Simulation summary

DFT (PBEsol) gives LaAgCdSb2 in P3m1 (remark: without LO-TO splitting) an ω_max(Γ) of 149 cm-1.
Hartree-Fock predicts that chalcopyrite MgGeAs₂ (remark: without LO-TO splitting) has an ω_max(Γ) of 307 cm-1.
Stillinger-Weber (force field) predicts that HgZn₇S₆Se₂ in P3m1, No. 156 (remark: without LO-TO splitting) has an ω_max(Γ) of 460 cm-1.
MACE-MPA-0 (machine-learned potential) predicts that FeCu4S4 in I-42m (+1% uniaxial strain along [001]) (remark: without LO-TO splitting) has an ω_max(Γ) of 333 cm-1.
PET-OMat-S (machine-learned potential) predicts that Pb₂TiSe₂S₂ in Fmm2, No. 42 (remark: without LO-TO splitting) has an ω_max(Γ) of 420 cm-1.
MACE-MPA-0 (machine-learned potential) gives Sc₅BN₆ in P2/m, No. 10 (remark: without LO-TO splitting) an ω_max(Γ) of 673 cm-1.
MACE-MPA-0 (machine-learned potential) gives Mg₂Pb₃S₃Se₂ in R-3m, No. 166 (+2% (10-10) biaxial strain, out-of-plane dimension fixed) (remark: without LO-TO splitting) an ω_max(Γ) of 278 cm-1.
PET-OMAD-S (machine-learned potential) predicts that AuSb₂ in Pnnm, No. 58 (remark: without LO-TO splitting) has an ω_max(Γ) of 165 cm-1.
DFT (PBEsol) gives MgGeN₂ in R-3m, No. 166 (under biaxial strain of +1.5% in the (10-10) plane) (remark: without LO-TO splitting) an ω_max(Γ) of 652 cm-1.
SevenNet-0 (machine-learned potential) gives Ti₃Cu₂NiGaAl₂ in Amm2, No. 38 (remark: doubtful: it relaxed to a cell whose proportions differ from the given one's by over 8%; without LO-TO splitting) an ω_max(Γ) of 296 cm-1.
PET-OMat-S (machine-learned potential) predicts that Sc₂TeSe₃ in P1, No. 1 (-4.5% (010) biaxial strain, out-of-plane dimension fixed) (remark: without LO-TO splitting) has an ω_max(Γ) of 298 cm-1.
hybrid DFT (HSE06) predicts that Nb5Pt3 in Cmmm (remark: without LO-TO splitting) has an ω_max(Γ) of 243 cm-1.